With harmonic transition-state theory on optB88-vdW//rev-vdW-DF2, we obtain for the reaction MoCp2* + H* → Mo(Cp)* + CpH* on Mo/N-terminated β-Mo2N(001) (remark: the same calculation in rev-vdW-DF2 missed its lab check on barriers; an adsorbate's ring lies on the surface, and has nearly left its metal; a lower path, on which other bonds change too, may exist; only an estimate, as no saddle converged) a log10 of the site-normalized forward rate constant in s⁻¹ at unit coverages, 200 °C of -10.8, a log10 of the site-normalized forward rate constant in s⁻¹ at unit coverages, 300 °C of -6.4 and a log10 of the site-normalized forward rate constant in s⁻¹ at unit coverages, 400 °C of -3.3. Calculations on the reaction CHC(O)CCHO* → CHCC(CH)O* + O* on Ir(100) with harmonic transition-state theory on optB88-vdW//rev-vdW-DF2 (remark: the same calculation in rev-vdW-DF2 missed its lab check on barriers; the barrier may be too low, as DFT didn't follow the whole path) yield a log10 of the forward rate constant in s⁻¹ at 200 °C of 2.4, a log10 of the forward rate constant in s⁻¹ at 300 °C of 4.3, a log10 of the forward rate constant in s⁻¹ at 400 °C of 5.7 and a base-10 logarithm of the per-site reverse rate constant in s⁻¹ at 300 °C and unit coverages of 4.9. With harmonic transition-state theory on RPBE//rev-vdW-DF2, we obtain for the SiH$_3$Cl* → SiH$_3$* + Cl* step on Si-terminated t-MoSi$_2$(112) at a CO precoverage of 9.7 nm⁻² (surface cell area 1.24 nm²) (remark: the surface itself rearranges; the layer rearranges into a lower form than its reference; an adsorbed state may be short-lived; the layer has a lower arrangement that the search missed; counts from the reactant's rearranged layer; the top may be too high, as its layer is in a higher form than the reactant's; may include a further rebuilding of the surface; only an estimate, as no saddle converged; the reactant is unbound in this method, so this means little) a log10 of the forward rate constant in s⁻¹ at 200 °C of -17.1, a log10 of the forward rate constant in s⁻¹ at 300 °C of -12.2 and a log10 of the forward rate constant in s⁻¹ at 400 °C of -8.7. With harmonic transition-state theory on optB88-vdW//rev-vdW-DF2, we obtain for the reaction CH$_3$CH(CH$_3$)OH* → CH$_3$C(CH$_3$)OH* + H* on Ru(0001) precovered with 1.3 COD per nm² (1.59 nm² cell, cod: 1,5-cyclooctadiene) (remark: the same calculation in rev-vdW-DF2 missed its lab check on clean surfaces' barriers; may be too fast, as any rise to the separated fragments isn't counted) a log10 of the forward rate constant in s⁻¹ at 200 °C of 4.0, a log10 of the forward rate constant in s⁻¹ at 300 °C of 5.5 and a log10 of the forward rate constant in s⁻¹ at 400 °C of 6.6. Calculations on the reaction N2H4* → 2 NH2* on Rh(211) precovered with 1.7 (MeCp) per nm² (1.78 nm² cell) with harmonic transition-state theory on rev-vdW-DF2 (remark: this method missed its lab check on clean surfaces' barriers; the layer has a lower arrangement that the search missed) yield a log10 of the forward rate constant in s⁻¹ at 200 °C of 9.0, a log10 of the forward rate constant in s⁻¹ at 300 °C of 9.7, a log10 of the forward rate constant in s⁻¹ at 400 °C of 10.2 and a base-10 logarithm of the per-site reverse rate constant in s⁻¹ at 300 °C and unit coverages of -10.8. With harmonic transition-state theory on rev-vdW-DF2, we obtain for SiH$_4$_ads + Cl_ads → SiH$_3$_ads + HCl_ads on mixed Si/Ti-terminated C54-TiSi$_2$(131) (a < b < c) (remark: this method missed its lab check on barriers; the path's real top is probably higher; probably too high; only an estimate, as no saddle converged; a reactant or product has no intact minimum) a log10 of the site-normalized forward rate constant in s⁻¹ at unit coverages, 200 °C of -5.4, a log10 of the site-normalized forward rate constant in s⁻¹ at unit coverages, 300 °C of -1.9 and a log10 of the site-normalized forward rate constant in s⁻¹ at unit coverages, 400 °C of 0.6. Calculations on the reaction Mo(CH2CHCH2)Cp(CO)2* → Mo(CH2CHCH2)Cp(CO)* + CO* on Mo(321) precovered with 1.8 CH2CHCH2 per nm² (1.67 nm² cell) with harmonic transition-state theory on optB88-vdW//rev-vdW-DF2 (remark: the same calculation in rev-vdW-DF2 missed its lab check on clean surfaces' barriers; the layer rearranges into a higher form than its reference, and a lower one may exist; an adsorbate's ring lies on the surface, and has nearly left its metal; the search may have missed a lower arrangement of the layer; may be too fast, as any rise to the separated fragments isn't counted) yield a log10 of the forward rate constant in s⁻¹ at 200 °C of 8.9, a log10 of the forward rate constant in s⁻¹ at 300 °C of 9.7 and a log10 of the forward rate constant in s⁻¹ at 400 °C of 10.2. With harmonic transition-state theory on optB88-vdW//rev-vdW-DF2, we obtain for the reaction Ni(tmeda)Cl2* → Ni(tmeda)Cl* + Cl* on Ni/Si-terminated NiSi(010) (axes b < a < c) (tmeda: tetramethylethylenediamine) (remark: the same calculation in rev-vdW-DF2 missed its lab check on barriers; the barrier may be too low, as DFT didn't follow the whole path; it probably has a faster way to split) a log10 of the forward rate constant in s⁻¹ at 200 °C of 11.2, a log10 of the forward rate constant in s⁻¹ at 300 °C of 11.5, a log10 of the forward rate constant in s⁻¹ at 400 °C of 11.7, a base-10 logarithm of the per-site reverse rate constant in s⁻¹ at 300 °C and unit coverages of 4.7 and a log₁₀ of the surface reaction probability per collision from the gas phase at 300 °C of 0.0. Calculations on the bond-breaking step that turns adsorbed RuHCl₃ into adsorbed RuCl₃ plus hydrogen adatom on Al/Ru-terminated RuAl(110) with harmonic transition-state theory on r2SCAN+rVV10//rev-vdW-DF2 (remark: the same calculation in rev-vdW-DF2 missed its lab check on barriers; the slab's lower magnetic state isn't used) yield a log10 of the forward rate constant in s⁻¹ at 200 °C of 11.7, a log10 of the forward rate constant in s⁻¹ at 300 °C of 12.0, a log10 of the forward rate constant in s⁻¹ at 400 °C of 12.1 and a base-10 logarithm of the per-site reverse rate constant in s⁻¹ at 300 °C and unit coverages of 11.9. Calculations on SiH$_4$(ads) → SiH$_3$(ads) + H(ads) on Me-amd-precovered (3.2 nm⁻²) Co/Si-terminated CoSi(100) (1.56 nm² cell, Me-amd: N,N'-dimethylacetamidinate) with harmonic transition-state theory on rev-vdW-DF2 (remark: this method missed its lab check on clean surfaces' barriers; it may split as it lands; the layer has a lower arrangement that the search missed) yield a log10 of the forward rate constant in s⁻¹ at 200 °C of 10.3, a log10 of the forward rate constant in s⁻¹ at 300 °C of 10.8 and a log10 of the forward rate constant in s⁻¹ at 400 °C of 11.2. Calculations on TaBr$_5$* → TaBr$_4$* + Br* on Al$_3$Ta(110), Al-terminated, 3.6 CH$_3$CH(CH$_2$)CH$_3$ nm⁻² precoverage (surface cell area 1.4 nm²) with harmonic transition-state theory on optB88-vdW//rev-vdW-DF2 (remark: the same calculation in rev-vdW-DF2 missed its lab check on clean surfaces' barriers; the layer rearranges into a higher form than its reference, and a lower one may exist; may be too fast, as any rise to the separated fragments isn't counted) yield a log10 of the forward rate constant in s⁻¹ at 200 °C of 7.8, a log10 of the forward rate constant in s⁻¹ at 300 °C of 8.7 and a log10 of the forward rate constant in s⁻¹ at 400 °C of 9.3. Calculations on the reaction Cu(hfac)2* + H* → Cu(hfac)* + Hhfac* on Al-terminated θ-CuAl2(001) precovered with 10.9 H per nm² (1.83 nm² cell, Hhfac: hexafluoroacetylacetone (enol), hfac: hexafluoroacetylacetonate) with harmonic transition-state theory on RPBE//rev-vdW-DF2 (remark: the surface itself rearranges; the layer rearranges into a higher form than its reference, and a lower one may exist; it may split as it lands; only an estimate, as no saddle converged; may be too fast, as any rise to the separated fragments isn't counted) yield a log10 of the site-normalized forward rate constant in s⁻¹ at unit coverages, 200 °C of 3.7, a log10 of the site-normalized forward rate constant in s⁻¹ at unit coverages, 300 °C of 5.3 and a log10 of the site-normalized forward rate constant in s⁻¹ at unit coverages, 400 °C of 6.4.